Calculations on the reaction [C7H5O2]* + MoO2Cl2 → Cl* + [C7H5O2]MoO2Cl at a full inhibitor layer of benzoic acid (bound by PhCOOH + OH* → C7H5O2* + H2O; 3.4 per nm²), less one molecule per cell, on amorphous SiO₂ with 4.1 OH/nm² (1.45 nm² supercell) with ωB97M-V//r2SCAN+rVV10 (remark: not checked against measurements; one patch of a glass that a learned potential made; the slab has a lower form) yield an E(separated products) − E(separated reactants) of 0.82 eV.
Calculations on the reaction [C2H5S2]* + MoCl5 → Cl* + [C2H5S2]MoCl4* at a full inhibitor layer of 1,2-ethanedithiol (bound by ethanedithiol → C2H5S2* + ½ H2; 3.4 per nm²), less one molecule per cell, on bare TiN(100) (1.78 nm² cell) with r2SCAN+rVV10 (remark: not checked against measurements; in the adsorbed product the ligand only bridges to the surface; other bonds change too; the reference layer relaxed to a lower form) yield a ΔE, separated reactants → adsorbed products of -4.21 eV.
Calculations on the reaction Hf(MeCp)2Me2 → Hf(MeCp)Me2* + MeCp* (Hf(MeCp)2Me2 = dimethylbis(methylcyclopentadienyl)hafnium) on bare Mo(110) (1.12 nm² cell) with r2SCAN+rVV10 (remark: not checked against measurements) yield a reaction energy to the adsorbed products relative to the separated reactants (annealed surface) of -3.28 eV.
Calculations on the reaction O-[C3H9Si]* + HfCl4 → O-HfCl3* + [C3H9Si]Cl at a full inhibitor layer of (dimethylamino)trimethylsilane (bound by SiMe3(NMe2) + H* → SiC3H9* + C2H7N; 3.1 per nm²) on hydroxylated monoclinic HfO2(-111), with 2.3 terminal OH and 2.3 bridging OH per nm² (1.31 nm² cell) with HSE06-D3(BJ)//r2SCAN+rVV10 (remark: not checked against measurements) yield an E(separated products) − E(separated reactants) of -0.65 eV.